First-principles data

We ran r²SCAN+rVV10//rev-vdW-DF2 on CH3 adsorbed on the Al/Ni termination of NiAl(110) (remark: the same calculation in rev-vdW-DF2 missed its lab check) and found that its adsorption energy ΔE_ads (exothermic negative) is -1.69 eV and its formation energy relative to CH4(g) and H2(g) is 0.66 eV. When oxygen vacancy near the a-Al2O3/a-InGaZnO4 interface (1.6 Å into the amorphous InGaZnO4 from interface 2, total charge +2, reaction: H in the O vacancy + H on a nearby anion → the vacancy + H2) is calculated with HSE06 + transition-state theory with a kT/h prefactor (remark: one path at one site in one model; the products have a lower arrangement; not checked against measurements), the log10(k_rev/s⁻¹) with zero-point energy correction at 125 °C is 10.6 and the log10(k_rev/s⁻¹) with zero-point energy correction at 400 °C is 11.8. When the reaction MoO2Cl* + H2 → MoHO2* + HCl on NH2/NH3-terminated AlN(0001) (75%/25% of top-layer Al sites) after N-H* + MoO2Cl2 → N-MoO2Cl* + HCl (1.00 nm² cell) is calculated with ωB97M-V//r²SCAN+rVV10 (remark: not checked against measurements; the polar slab has an unscreened field; the precursor's own reaction is doubtful; the reference surface relaxed to a lower form), the activation energy from the adsorbed state is 1.79 eV, the transition-state energy referenced to the reactants at infinite separation is 1.68 eV, the energy of the separated products relative to the separated reactants is 1.60 eV and the reaction energy from the separated reactants to the separated products, with the surface annealed is 1.36 eV. When gaseous BMe2(NH2) (name: aminodimethylborane) is calculated with binary-encounter-Bethe (BEB) theory on Hartree-Fock orbitals with an ωB97M-V threshold (remark: not checked against measurements), the total electron-impact ionization cross section at 12 eV is 0.169 Å², the total electron-impact ionization cross section at 15 eV is 0.969 Å², the total electron-impact ionization cross section at 20 eV is 3.26 Å², the total electron-impact ionization cross section at 30 eV is 6.69 Å², the total electron-impact ionization cross section at 50 eV is 9.59 Å² and the total electron-impact ionization cross section at 70 eV is 10.2 Å². When an In atom (neighbours O at 2.12, 2.14, 2.21, 2.28 and 2.37 Å; H at 1.82 Å; nearest metal Zn at 3.06 Å; 1.82 Å from the defect) at interstitial H (charge -1; as H on metal; nearest metals In at 1.8 Å, In at 2.0 Å, Ga at 2.1 Å, In at 2.6 Å and In at 3.5 Å) in amorphous In-Ga-Zn oxide (In:Ga:Zn = 4:2:3) is calculated with r²SCAN ΔSCF (remark: not checked against measurements; a learned potential made the glass; usually not the lowest form at this charge; without the cell's charged background, about 0.2 eV higher per unit of positive charge), the In 3d chemical shift in binding energy, referenced to the average of all In sites in the defect-free film is -0.23 eV. When the gas-phase reaction HN(CH3)2 + cyclo[OSiH2OSiH2OSiH2] → CH3N(CH3)SiH2OSiH2OSiH2OH (second reactant: a molecular model of a siloxane ring of three Si; surface modeled: silica) is calculated with ωB97X-D3(BJ), the ΔS‡(298 K, 1 bar) relative to separated reactants on the singlet surface is -166.2 J/(mol K) and the ZPE contribution to ΔH‡ relative to the separated reactants on the singlet surface is 1.1 kJ/mol. When single W atom on freestanding pristine monolayer 1H-WS2 (where it lands, in a periodic sheet of 81 atoms) is calculated with r²SCAN+rVV10, the highest occupied level relative to vacuum on the atom side is -4.78 eV and the E_LUMO − E_vac (atom side) is -4.09 eV. When an N atom (in C16H41HfN4; bonded to H, 2 C and Hf; donating an H bond to O) of reacted Hf(NEt2)4 (turned into C16H41HfN4 (with H from the slab, on O)) on amorphous SiO2 with 4.1 OH groups/nm² (coverage 0.34 per nm²) is calculated with HSE06 ΔSCF on r²SCAN+rVV10 geometries (remark: not checked against measurements; one small patch, and a learned potential made the glass; the surface is metastable, as it has a lower form; other products may be lower), the core-level N 1s binding-energy shift (relative to N bonded to 2 C and Hf in gaseous Hf(NEt2)4) is 2.53 eV. When the surface reaction CHCCHCO_ads → CHCCH_ads + CO_ads over Rh(111) is calculated with r²SCAN+rVV10//rev-vdW-DF2 (remark: not checked against measurements; the slab's lower magnetic state isn't used), the surface reaction energy ΔE, each adsorbate in its own cell is -0.78 eV. We ran PBEsol ΔSCF on r²SCAN+rVV10 geometries on an S atom (in C6H13S; bonded to C, and to Zr of the surface; accepting an H bond from O) of reacted HexSH (split into C6H13S (on Zr) and H (on O)) on hydroxylated (-111) surface of monoclinic ZrO2 with 4.5 bridging OH groups per nm² (coverage 0.75 per nm²) (remark: its lab check passed, but had no case like this; other products may be lower) and found that its E_B(S 2p3/2) (adsorbate-free surface E_vac = 0, calibrated to one experimental line) is 166.03 eV. When the band of the torsion of CH3 bonded to Si (2 modes per cell) at the reacting site after the step Si-H* + SiMe3(NMe2) → Si-SiMe3* + HNMe2 on 4H-SiC(0001) with one Si–H bond at every outermost Si atom (1.0 nm² cell) is calculated with rev-vdW-DF2 (remark: the product may have lower forms; less sure, as it couples to atoms that were held), the intensity-weighted average harmonic wavenumber is 292 cm-1. When Ti grown pseudomorphically on the clean TaC(100) surface is calculated with RPBE (remark: the same calculation in r2SCAN+rVV10 missed its lab check on wetting), the differential formation energy per atom of monolayer 1, unstrained bulk metal reference (wetting if negative) is 0.04 eV, the layer-resolved formation energy per atom, ML 2, relative to unstrained bulk metal is -0.22 eV, the layer-resolved formation energy per atom, ML 3, relative to unstrained bulk metal is 0.15 eV, the first-monolayer wetting energy per unit area relative to the bulk metal (negative = wetting) is 0.06 J/m2 and the binding energy per atom of the first monolayer relative to free atoms (positive = bound) is 4.77 eV.